Simulation summary

## AgSb (space group P-1)
r²SCAN results
volume: 24.1 Å³/atom

## LiNpSb2O8 (space group Cmmm)
r2SCAN+U results
field gradient Vzz (Li): -0.112 ×10²¹ V/m²
field gradient's asymmetry (Li): 0.50
quadrupole coupling size (Li): 0.108 MHz
highest NQR line (Li): 0.056 MHz
field gradient Vzz (Sb): 6.88 ×10²¹ V/m²
field gradient's asymmetry (Sb): 0.53

## NaZnAs (space group P4/nmm)
r2SCAN shifted to the HSE06 gap results
refractive index at 589 nm (across c): 3.66
refractive index at 589 nm (along c): 3.40

## Ca2Mg12Ga7 (space group P-3)
r²SCAN results
formation energy: -0.23 eV/atom

## Ce2Th3PuP6 (space group C2/m)
r²SCAN results
site moments (Ce): -0.90 μB
site moments (Pu): 4.89 μB

## Sr2Fe3O3S2 (space group Pbam)
r²SCAN results
hole mass (along a): 18 m_e
hole mass (along c): 19 m_e
hole mass (along b): 39 m_e

## Cr3PdP4 (space group Pm)
r²SCAN results
plasma frequency: 2.63 eV
rms Fermi velocity: 2.55 ×10⁵ m/s
resistivity times mean free path: 20.1 ×10⁻¹⁶ Ω m²
lowest plasma frequency: 2.24 eV
highest plasma frequency: 2.88 eV
resistivity times mean free path along best axis: 15.8 ×10⁻¹⁶ Ω m²

## Tl2IrBr2F4 (space group C2/m)
r2SCAN+rVV10 results
electrons per atom (filled shells, Tl 6s): 1.9
band centre from the valence band top (filled shells, Tl 6s): -3.54 eV
electrons per atom (filled shells, Tl 6p): 0.5
band centre from the valence band top (filled shells, Tl 6p): -3.44 eV
electrons per atom (filled shells, Ir 5d): 6.7
band centre from the valence band top (filled shells, Ir 5d): -3.37 eV